Simulation summary

| Formula | System | Theory | Shortest bond of Mg (at its best place at the wall) [Å] | Bader charge of Mg (at its best place at the wall) [e] | Shortest bond of Mg (in its preferred domain) [Å] | Bader charge of Mg (in its preferred domain) [e] |
|---|---|---|---|---|---|---|
| substitutional Mg on the Ti site at the 180° domain wall lying in the (100) plane of tetragonal BaTiO3 | SrTiO3-clamped a and b axes, net charge -2 on the defect, crystal coordinates (0.5, 0.5, 0.5) in the non-polar parent cell, defect density on the wall 1 per 65 Å² | r2SCAN+rVV10 | 2.03 | 1.75 | 2.03 | 1.75 |